{"compound": "clean α-Al2O3(0001)", "system": "surface Al atom (bonded to 3 O, and to O of the adsorbate; 0.5 Å above the adsorbate-free surface's top heavy atom) beside reacted acetic acid (split into C2H3O2 (on Al) and H (on O)), coverage 0.73 per nm²", "method": "r2SCAN+rVV10", "remark": "other products may be lower", "minimum Al–O bond length [Å]": 1.71, "length of the longest aluminum–oxygen bond [Å]": 1.83, "Al–O bond length to the adsorbate [Å]": 1.79}